DFT results

formula  symmetry  method  R at λ = 450 nm [%]  R at λ = 550 nm [%]  R at λ = 633 nm [%]  R at λ = 650 nm [%]
CaLa₃Pt₃  R3̄  r²SCAN  37  35  48  49
FePS  P2/m  r²SCAN  50  46  45  45